formula  system  functional  remark  result
initially bare α-quartz SiO2(0001), closed by siloxane bridges, then modified (added HCl: 7.0 per nm²)  recoil ejection of HCl from the surface, kick along the outward normal to the group HCl as a whole, which has no covalent bonds to the surface and whose Cl is outermost, 1.44 nm² cell at 0 K  r²SCAN+rVV10 on r²SCAN geometries  not checked against measurements  neutral HCl removal energy at frozen geometry 0.35 eV
initially clean Al(111) surface with O at a coverage of 10.9 × 10¹⁴ cm⁻²  recoil ejection of O from the surface, PKA: O with 3 O–Al bonds to the surface, depth from topmost atom: 0.02 Å, direction: outward normal, cell: 0.83 nm², temperature: 0 K  RPBE on r²SCAN geometries  the same calculation in r2SCAN missed its lab check on differences between elements' cohesive energies  energy required to fully detach neutral O without re-optimisation of any atomic positions 7.72 eV